DFT results

r2SCAN-L run on Mg2LaAs2, slab cut parallel to the (10-11) plane, approximately 10 Å thick, indexed in the unit cell of the ordered structure finished: theoretical energy band gap = 0.00 eV
LDA run on Sc3Ir2Cu in P4/mmm, (110) surface, 8.9 Å film finished: theoretical energy band gap = 0.00 eV
HLE17 run on CaAuBiSe3 in P2_1/m, no. 11, (010)-oriented surface, 8.1 Å slab finished: theoretical energy band gap = 1.61 eV
HSE12s run on Co2CuAl3 in P4/mmm, no. 123, (101)-oriented surface, 8.1 Å slab finished: theoretical energy band gap = 0.00 eV
r2SCAN+D3(BJ) run on TaSeTe in P3m1, no. 156, atomically thin sheet, 2-layer finished: theoretical energy band gap = 0.00 eV
r2SCAN+SOC run on Pd5Au in C2/m, no. 12, (010)-oriented surface, 8.3 Å slab finished: theoretical energy band gap = 0.00 eV
PBEsol run on V4Ni3 in P6/mmm, no. 191 finished: theoretical energy band gap = 0.00 eV
EV93 run on LiTaIrAl in F-43m, no. 216, (110)-oriented surface, 19.4 Å slab finished: theoretical energy band gap = 0.00 eV
HSE06 run on Hf3Zr2TiAg6 in Cmm2, no. 35 finished: theoretical energy band gap = 0.00 eV
HSEsol run on PtNi8 in I4/mmm, no. 139, (100)-oriented surface, 3.7 Å slab finished: theoretical energy band gap = 0.00 eV
LDA run on Pb2HgSnSe4 in P2/m (remark: doubtful: the cells may differ in a second way, such as a distortion that only some of them made, so their differences needn't come from the stated change) finished: theoretical energy band gap = 0.00 eV
r2SCAN run on NiGe4 in P4/nbm, (101) surface, 3.8 Å film finished: theoretical energy band gap = 0.00 eV
HISS run on Zr5Rh4Cu in P4/mmm, (110) surface, 9.3 Å film finished: theoretical energy band gap = 0.00 eV
vdW-DF-C09 run on Ti7Co6 in R-3m finished: theoretical energy band gap = 0.00 eV
N12 run on MnCoAl in P4/nmm, no. 129 finished: theoretical energy band gap = 0.00 eV
PBEsol run on Mg2Si3O8 in C2/m, no. 12 finished: theoretical energy band gap = 5.25 eV
HSE06 run on YAg2In, (110) film, about 10 Å thick, with Cu for the outermost Ag finished: theoretical energy band gap = 0.00 eV
HSEsol run on Zr2Ti3Ge4 in P21/c, (010) surface, 10.3 Å film finished: theoretical energy band gap = 0.00 eV
r2SCAN run on Nb10Ge7 in P-31m, no. 162, (10-10)-oriented surface, 13.4 Å slab finished: theoretical energy band gap = 0.00 eV
HISS run on MgSc2Co in P4/mmm, no. 123, (110)-oriented surface, 6.6 Å slab finished: theoretical energy band gap = 0.00 eV
HSE12s run on Sc2HfIn3 in P4/mmm, no. 123, (110)-oriented surface, 8.9 Å slab finished: theoretical energy band gap = 0.00 eV
HSE06 run on ZrTiGe in Ima2, no. 46 finished: theoretical energy band gap = 0.00 eV
PBEsol+SOC run on U2Pt2In in P4/mbm, (100) surface, 11.5 Å film (remark: not the ground state) finished: theoretical energy band gap = 0.00 eV [experimental value: bulk U2Pt2In (U3Si2 type, P4/mbm): band gap 0 eV (a metal, no gap)]
evGW@r2SCAN run on ordered Pb3SnTe0.5S1.5Se2 in Cm, no. 8 finished: theoretical energy band gap = 0.50 eV